Relaxed structures from a DFT study of interstitial H at the perfect screw dislocation in GaAs (F-43m)

They can include metastable forms and reference structures, such as a clean host or a free molecule. Learned potentials proposed many of the starting structures, and made any amorphous part.

The defect in the dipole's cell (As288Ga288H, net moment 1 μB), relaxed in r2SCAN:
577
Lattice="21.2493 -19.6576 2.0034 20.655 19.6576 -2.0062 0 0 16.0337" pbc="T T T"
Ga 30.105 10.249 -0.961
As 13.834 9.355 -0.779
Ga 13.831 6.893 -0.694
As 27.772 9.482 -0.738
Ga 16.148 10.182 -0.612
Ga 23.12 10.266 -0.56
As 16.147 12.64 -0.59
Ga 25.433 13.566 -0.59
As 18.506 6.119 -0.505
As 25.456 6.192 -0.536
Ga 20.812 6.965 -0.479
As 20.808 9.419 -0.53
As 23.117 12.721 -0.507
Ga 18.458 13.477 -0.488
Ga 18.527 3.665 -0.354
Ga 25.463 3.741 -0.364
As 18.437 15.932 -0.351
As 23.165 2.888 -0.294
Ga 20.74 16.784 -0.308
As 20.651 19.234 -0.057
Ga 23.194 0.438 -0.022
Ga 40.71 0.398 -0.007
Ga 5.799 0.474 0.108
As 25.687 -3.668 0.41
Ga 14.113 -2.95 0.386
As 5.695 2.916 0.383
Ga 35.995 3.628 0.431
Ga 27.993 -2.822 0.507
Ga 29.932 0.594 0.526
As 33.687 2.772 0.624
Ga 8.014 3.688 0.622
As 11.842 -3.855 0.723
As 8.009 6.156 0.734
As 30.406 -6.952 0.84
Ga 11.813 -6.269 0.78
Ga 31.282 6.97 0.911
As 10.336 9.391 0.975
As 31.292 9.423 0.99
As 9.463 -6.957 1.13
Ga 10.331 6.927 1.055
Ga 32.723 -6.167 1.175
As 32.713 -3.692 1.245
As 28.936 6.269 1.241
Ga 12.668 10.157 1.192
As 12.718 2.763 1.321
Ga 28.949 3.849 1.34
Ga 26.606 10.3 1.304
As 15.012 6.081 1.357
As 17.32 9.376 1.41
As 24.29 9.462 1.432
As 26.613 12.753 1.372
Ga 14.987 13.439 1.41
Ga 7.062 -2.76 1.535
Ga 15.016 3.619 1.51
As 21.982 6.159 1.538
Ga 17.322 6.918 1.47
Ga 24.288 7.01 1.47
Ga 19.632 10.217 1.471
As 19.626 12.671 1.511
Ga 21.936 13.516 1.518
As 4.754 -3.635 1.585
Ga 35.044 -2.937 1.555
As 26.663 2.909 1.62
As 10.683 -0.599 1.734
As 19.703 2.849 1.691
Ga 21.997 3.705 1.687
As 21.906 15.968 1.667
As 34.983 -0.489 1.927
Ga 12.913 0.336 1.913
As 17.499 -0.458 2.025
As 24.33 -0.399 2.026
Ga 2.28 0.434 1.99
Ga 19.782 0.402 1.989
Ga 26.592 0.441 1.972
Ga 37.282 0.376 1.998
As 6.97 -0.327 2.09
As 20.007 -16.811 2.281
Ga 22.314 -15.96 2.301
As 22.192 -3.697 2.303
Ga 17.567 -2.908 2.283
Ga 24.487 -2.842 2.347
As 22.285 -13.505 2.442
As 19.922 -6.992 2.448
As 15.27 -3.756 2.404
As 37.19 2.816 2.375
Ga 4.541 3.722 2.403
Ga 17.635 -12.74 2.49
Ga 24.599 -12.67 2.517
As 17.623 -10.285 2.544
As 24.593 -10.21 2.549
Ga 19.937 -9.447 2.494
Ga 15.281 -6.206 2.541
Ga 22.23 -6.151 2.454
As 15.318 -13.573 2.593
As 26.908 -6.911 2.611
As 29.26 -3.627 2.622
Ga 26.907 -9.37 2.682
Ga 10.628 -2.89 2.687
As 9.176 3.006 2.724
Ga 12.969 -9.47 2.76
As 12.97 -7.024 2.776
Ga 29.237 -6.105 2.784
Ga 32.485 3.679 2.759
As 32.482 6.133 2.843
Ga 29.975 0.673 3.027
Ga 30.112 10.264 3.048
Ga 9.091 0.6 3.092
As 11.522 6.099 3.127
As 33.928 -7.05 3.169
Ga 8.289 -6.088 3.201
Ga 11.525 3.631 3.221
As 13.839 9.355 3.242
Ga 31.578 -2.932 3.294
As 30.134 3.073 3.319
Ga 13.842 6.898 3.322
Ga 27.763 7.049 3.284
As 27.777 9.492 3.28
As 8.317 -3.628 3.383
Ga 16.153 10.178 3.399
Ga 23.114 10.261 3.45
As 16.155 12.634 3.424
Ga 25.425 13.555 3.418
As 36.234 -3.764 3.539
As 18.496 6.113 3.503
As 25.46 6.2 3.468
Ga 20.804 6.961 3.528
As 20.802 9.416 3.479
As 23.11 12.714 3.501
Ga 18.464 13.476 3.524
Ga 3.555 -2.835 3.644
As 16.213 2.808 3.582
Ga 25.474 3.747 3.59
Ga 38.535 -2.912 3.677
As 23.178 2.893 3.711
Ga 18.516 3.657 3.655
As 18.444 15.93 3.664
Ga 20.745 16.786 3.707
As 38.492 -0.46 3.938
As 13.965 -0.492 4.041
As 3.391 -0.396 3.975
As 20.955 -0.424 4.021
As 27.894 -0.324 3.975
Ga 16.272 0.368 3.969
Ga 23.226 0.447 4.001
Ga 33.951 0.377 4.029
Ga 40.777 0.4 3.994
As 20.67 19.235 3.978
Ga 5.661 0.433 4.063
As 31.714 -0.576 4.23
As 23.483 -16.775 4.282
Ga 18.844 -15.996 4.322
As 18.738 -3.728 4.303
Ga 21.033 -2.874 4.277
Ga 18.763 -6.18 4.446
As 25.694 -3.643 4.405
Ga 14.086 -2.93 4.395
As 5.713 2.902 4.392
Ga 36.022 3.643 4.445
As 18.81 -13.542 4.471
As 25.763 -13.48 4.528
Ga 21.122 -12.7 4.457
As 21.109 -10.243 4.5
Ga 23.423 -9.405 4.537
As 16.456 -7.02 4.532
As 23.412 -6.946 4.481
Ga 27.994 -2.774 4.47
Ga 14.157 -12.746 4.643
Ga 16.464 -9.471 4.566
Ga 25.725 -6.106 4.57
As 33.716 2.79 4.621
Ga 28.077 -12.662 4.699
As 14.15 -10.299 4.717
As 28.076 -10.208 4.707
As 11.764 -3.685 4.72
Ga 8.002 3.825 4.682
As 30.412 -6.978 4.843
Ga 11.77 -6.152 4.787
As 7.987 6.248 4.756
Ga 30.404 -9.438 4.929
Ga 31.29 6.97 4.913
As 10.339 9.399 4.985
As 31.292 9.421 4.996
As 9.454 -6.937 5.147
Ga 10.334 6.94 5.064
Ga 32.768 -6.316 5.162
As 32.818 -3.895 5.21
Ga 12.673 10.149 5.223
Ga 28.919 3.815 5.339
As 28.948 6.247 5.259
Ga 26.601 10.301 5.317
As 12.72 2.731 5.351
As 15.009 6.072 5.374
As 17.32 9.373 5.424
As 24.288 9.459 5.441
As 26.603 12.75 5.386
Ga 14.991 13.429 5.424
Ga 7.065 -2.809 5.51
Ga 15.019 3.606 5.532
As 21.979 6.161 5.544
Ga 17.32 6.914 5.483
Ga 24.285 7.006 5.475
Ga 19.633 10.217 5.483
As 19.63 12.673 5.524
Ga 21.941 13.52 5.53
As 4.747 -3.652 5.59
Ga 35.089 -2.965 5.556
As 26.64 2.947 5.622
Ga 9.047 0.545 5.657
As 19.702 2.85 5.695
Ga 21.998 3.709 5.685
As 21.916 15.974 5.68
As 35.163 -0.512 5.912
Ga 26.703 0.507 5.92
As 17.5 -0.461 5.985
As 6.831 -0.389 6.02
As 24.427 -0.383 6.031
Ga 2.303 0.435 6.04
Ga 19.778 0.401 5.971
Ga 37.408 0.374 5.997
Ga 12.833 0.307 6.07
As 20.019 -16.811 6.29
Ga 22.321 -15.964 6.308
As 22.212 -3.683 6.315
Ga 17.563 -2.909 6.281
As 15.268 -3.76 6.395
Ga 24.514 -2.833 6.356
As 37.211 2.807 6.381
Ga 4.541 3.722 6.388
As 22.291 -13.508 6.45
Ga 17.644 -12.73 6.501
Ga 24.603 -12.671 6.527
Ga 19.943 -9.438 6.506
As 19.931 -6.983 6.46
Ga 15.283 -6.209 6.539
Ga 22.241 -6.141 6.463
As 15.328 -13.562 6.608
As 17.63 -10.276 6.557
As 24.59 -10.215 6.557
As 26.898 -6.938 6.61
As 29.217 -3.673 6.59
Ga 12.969 -9.47 6.742
Ga 26.907 -9.398 6.683
As 12.966 -7.023 6.737
As 9.164 2.86 6.656
Ga 32.519 3.663 6.741
Ga 29.221 -6.14 6.779
Ga 10.626 -2.972 6.838
As 31.757 -0.649 6.768
As 32.47 6.119 6.85
As 10.709 -0.551 7.022
Ga 31.565 -3.084 7.102
As 11.506 6.089 7.133
Ga 30.106 10.252 7.057
As 33.934 -7.067 7.211
Ga 8.274 -6.089 7.221
Ga 11.477 3.619 7.197
As 30.144 3.01 7.307
Ga 13.832 6.885 7.336
Ga 27.76 7.04 7.291
As 13.837 9.343 7.264
As 27.774 9.481 7.287
As 8.285 -3.635 7.413
Ga 16.15 10.174 7.413
As 16.151 12.631 7.442
Ga 25.432 13.566 7.434
Ga 29.892 0.642 7.536
As 18.504 6.121 7.514
As 25.455 6.2 7.478
Ga 20.81 6.967 7.539
As 20.807 9.421 7.49
Ga 23.119 10.266 7.46
As 23.116 12.721 7.514
Ga 18.461 13.472 7.537
As 36.241 -3.776 7.561
As 16.233 2.809 7.599
Ga 25.454 3.752 7.613
Ga 38.538 -2.918 7.693
Ga 3.568 -2.826 7.655
As 23.166 2.89 7.715
Ga 18.527 3.668 7.664
As 18.441 15.926 7.68
Ga 20.742 16.783 7.718
Ga 33.874 0.335 7.87
As 14.157 -0.504 8.035
As 38.507 -0.469 7.974
As 3.491 -0.382 8.004
As 20.947 -0.42 8.016
Ga 16.401 0.369 7.976
Ga 23.236 0.443 7.988
Ga 40.774 0.4 8.018
As 20.663 19.231 7.985
As 27.815 -0.403 8.057
Ga 5.798 0.474 8.127
As 23.483 -16.772 8.296
Ga 18.856 -15.991 8.333
As 18.731 -3.722 8.309
Ga 21.03 -2.871 8.282
As 25.705 -3.656 8.415
Ga 14.113 -2.949 8.404
As 5.695 2.917 8.402
Ga 35.997 3.602 8.443
As 18.815 -13.54 8.48
As 25.767 -13.479 8.54
Ga 21.126 -12.699 8.464
As 21.112 -10.244 8.508
Ga 23.425 -9.407 8.547
As 16.446 -7.016 8.542
As 23.413 -6.949 8.49
Ga 18.757 -6.177 8.454
Ga 28.033 -2.865 8.518
Ga 16.456 -9.47 8.576
Ga 25.727 -6.119 8.576
As 33.677 2.733 8.618
Ga 8.013 3.692 8.64
Ga 14.149 -12.74 8.654
Ga 28.074 -12.642 8.744
As 14.133 -10.284 8.725
As 28.073 -10.193 8.731
As 11.842 -3.855 8.742
As 30.405 -6.966 8.847
Ga 11.814 -6.268 8.799
As 8.008 6.16 8.752
Ga 30.406 -9.429 8.94
Ga 31.288 6.958 8.927
As 10.333 9.398 8.993
As 31.288 9.412 9.005
As 9.463 -6.956 9.149
Ga 32.74 -6.224 9.15
Ga 10.33 6.933 9.073
As 32.744 -3.777 9.182
Ga 12.66 10.18 9.222
As 12.718 2.766 9.34
As 28.947 6.225 9.257
Ga 26.608 10.292 9.329
Ga 28.902 3.793 9.364
As 15.011 6.084 9.386
As 17.32 9.376 9.436
As 26.614 12.747 9.393
Ga 14.976 13.45 9.429
Ga 35.052 -2.944 9.541
Ga 15.016 3.621 9.534
Ga 17.323 6.918 9.493
Ga 24.287 7.008 9.489
As 24.291 9.46 9.451
Ga 19.631 10.216 9.493
As 19.624 12.671 9.537
Ga 21.934 13.515 9.54
As 4.752 -3.635 9.607
Ga 7.06 -2.76 9.555
As 26.623 2.932 9.633
As 21.982 6.158 9.554
As 10.681 -0.596 9.749
As 19.705 2.848 9.706
Ga 21.999 3.705 9.701
As 21.904 15.966 9.693
As 35.023 -0.499 9.874
Ga 12.912 0.338 9.931
As 17.505 -0.459 10.038
As 24.389 -0.399 10.039
Ga 2.288 0.434 10.02
Ga 19.79 0.4 9.999
Ga 37.31 0.358 9.979
Ga 26.646 0.501 9.999
As 6.966 -0.326 10.11
As 20.02 -16.81 10.304
Ga 22.322 -15.957 10.321
As 22.208 -3.692 10.319
Ga 17.569 -2.909 10.299
As 15.271 -3.758 10.421
Ga 24.513 -2.85 10.366
As 37.182 2.796 10.393
Ga 4.543 3.725 10.423
As 22.289 -13.503 10.461
Ga 17.632 -12.747 10.508
Ga 24.601 -12.67 10.535
Ga 19.937 -9.448 10.512
As 19.927 -6.991 10.465
Ga 22.236 -6.149 10.47
As 15.313 -13.591 10.608
As 17.623 -10.289 10.562
As 24.592 -10.212 10.567
As 26.902 -6.919 10.625
Ga 15.281 -6.209 10.558
As 29.238 -3.656 10.627
Ga 26.904 -9.374 10.697
Ga 10.627 -2.891 10.702
As 31.725 -0.471 10.75
As 9.176 3.011 10.741
Ga 12.968 -9.476 10.778
As 12.969 -7.029 10.793
Ga 29.231 -6.126 10.793
Ga 32.476 3.64 10.768
As 32.463 6.101 10.859
Ga 31.551 -2.873 11.096
Ga 9.088 0.604 11.105
As 11.521 6.106 11.145
Ga 30.11 10.252 11.066
As 33.91 -7.021 11.198
Ga 8.288 -6.09 11.22
Ga 11.525 3.636 11.239
As 30.106 3.017 11.343
Ga 13.836 6.915 11.345
Ga 27.775 7.008 11.315
As 13.83 9.379 11.269
As 27.782 9.462 11.297
As 8.317 -3.629 11.401
Ga 16.148 10.191 11.42
As 16.141 12.648 11.447
Ga 25.426 13.555 11.434
As 18.499 6.111 11.521
As 25.458 6.196 11.489
Ga 20.806 6.959 11.547
As 20.804 9.413 11.497
Ga 23.115 10.258 11.468
As 23.112 12.711 11.519
Ga 18.454 13.482 11.545
As 36.208 -3.752 11.559
Ga 29.881 0.642 11.616
As 16.216 2.805 11.599
Ga 25.458 3.749 11.641
Ga 38.514 -2.912 11.697
Ga 3.552 -2.834 11.667
As 23.17 2.885 11.727
Ga 18.519 3.655 11.672
As 18.426 15.936 11.686
Ga 20.73 16.787 11.727
Ga 33.757 0.362 11.892
As 38.455 -0.462 11.965
As 3.392 -0.396 12.005
As 20.963 -0.429 12.026
Ga 16.274 0.365 11.982
Ga 23.237 0.438 12.012
Ga 40.748 0.396 12.022
As 20.645 19.235 12.004
As 13.966 -0.494 12.055
As 27.784 -0.393 12.082
Ga 5.662 0.434 12.088
As 23.486 -16.774 12.303
Ga 18.833 -16.002 12.339
As 18.738 -3.733 12.317
Ga 21.035 -2.879 12.292
As 25.693 -3.659 12.435
Ga 14.084 -2.933 12.41
As 5.715 2.905 12.411
As 18.804 -13.548 12.49
As 25.766 -13.477 12.546
Ga 21.118 -12.704 12.474
As 21.105 -10.248 12.518
As 16.452 -7.029 12.548
As 23.407 -6.953 12.5
Ga 18.76 -6.187 12.462
Ga 28.013 -2.851 12.529
Ga 35.972 3.607 12.458
Ga 16.456 -9.482 12.583
Ga 23.419 -9.411 12.556
Ga 25.721 -6.12 12.591
Ga 14.143 -12.769 12.659
Ga 28.08 -12.655 12.718
As 14.141 -10.317 12.733
As 28.078 -10.199 12.724
As 11.763 -3.689 12.735
As 33.653 2.752 12.654
Ga 8.005 3.831 12.7
Ga 11.768 -6.157 12.804
As 7.99 6.256 12.774
Ga 30.406 -9.42 12.947
As 30.405 -6.957 12.86
Ga 31.278 6.945 12.941
As 10.337 9.416 13.002
As 31.286 9.402 13.012
Ga 10.337 6.952 13.081
As 9.453 -6.947 13.163
Ga 32.73 -6.183 13.153
As 32.734 -3.726 13.161
Ga 12.654 10.216 13.233
As 28.951 6.184 13.292
Ga 26.603 10.296 13.326
As 12.722 2.732 13.366
As 15.011 6.072 13.386
As 17.321 9.375 13.437
As 26.605 12.746 13.398
Ga 14.969 13.462 13.438
Ga 7.066 -2.809 13.527
Ga 15.02 3.605 13.546
Ga 28.918 3.734 13.453
Ga 17.321 6.916 13.499
Ga 24.286 7.002 13.501
As 24.289 9.455 13.457
Ga 19.633 10.217 13.498
As 19.629 12.673 13.538
Ga 21.941 13.52 13.544
As 4.749 -3.653 13.607
Ga 35.037 -2.921 13.559
As 21.98 6.156 13.561
Ga 9.052 0.545 13.669
As 19.703 2.846 13.712
As 26.616 2.925 13.659
Ga 21.999 3.703 13.711
As 21.915 15.974 13.692
As 34.968 -0.472 13.875
As 17.499 -0.467 13.995
As 6.838 -0.389 14.038
H 31.577 -0.075 13.979
Ga 19.776 0.396 13.978
Ga 37.268 0.368 13.983
Ga 26.644 0.495 14.034
As 24.381 -0.396 14.062
Ga 12.835 0.306 14.083
Ga 2.286 0.435 14.062
As 20.009 -16.814 14.308
Ga 22.314 -15.966 14.325
As 22.203 -3.694 14.334
Ga 17.56 -2.914 14.294
As 15.265 -3.765 14.41
Ga 24.503 -2.843 14.384
As 37.179 2.804 14.397
Ga 4.539 3.722 14.405
As 22.289 -13.511 14.467
Ga 17.625 -12.747 14.517
Ga 24.602 -12.671 14.544
Ga 19.934 -9.448 14.523
As 19.923 -6.992 14.478
Ga 22.233 -6.15 14.483
As 15.307 -13.589 14.624
As 17.619 -10.29 14.574
As 24.59 -10.215 14.575
As 26.898 -6.935 14.635
Ga 15.278 -6.216 14.555
As 29.223 -3.66 14.649
Ga 26.908 -9.395 14.702
As 9.167 2.861 14.671
Ga 12.963 -9.482 14.759
As 12.962 -7.033 14.752
Ga 29.22 -6.127 14.804
Ga 32.418 3.633 14.816
Ga 10.628 -2.971 14.853
As 32.456 6.098 14.878
As 10.713 -0.55 15.033
As 11.507 6.091 15.146
As 33.892 -6.974 15.219
Ga 8.275 -6.091 15.236
Ga 31.565 -3 15.15
Ga 11.479 3.62 15.212
Ga 27.758 7.042 15.301
As 8.287 -3.637 15.428
As 31.695 -0.576 15.404
As 30.113 2.852 15.405
As 36.198 -3.739 15.57
As 16.234 2.805 15.612
Ga 38.506 -2.904 15.709
Ga 3.567 -2.825 15.669
As 14.159 -0.506 16.049
As 38.413 -0.455 15.976
As 3.491 -0.383 16.015
As 20.916 -0.426 16.033
Ga 16.403 0.366 15.989
Ga 33.878 0.369 15.982
As 27.775 -0.396 16.067
As 23.479 -16.772 16.313
Ga 18.832 -16.001 16.345
As 18.722 -3.728 16.325
Ga 21.019 -2.876 16.298
As 18.805 -13.547 16.495
Ga 21.118 -12.706 16.478
As 21.106 -10.251 16.525
As 23.406 -6.957 16.509
Ga 18.75 -6.183 16.47
As 25.767 -13.478 16.557
Ga 16.447 -9.477 16.592
Ga 23.419 -9.413 16.564
As 16.44 -7.022 16.558
Ga 25.718 -6.124 16.599
Ga 14.132 -12.755 16.67
As 14.125 -10.294 16.742
Ga 28.075 -12.639 16.762
As 28.076 -10.188 16.751
Ga 30.409 -9.419 16.962
